Q: What does PBE give for Al2GaO6Y [R32] (remark: doubtful: the cell and its end members may not have kept one structure)?
A: The excess enthalpy over a mechanical mixture of R-3c YAlO3 and R-3c GaAlO3 is 65.40 meV/atom.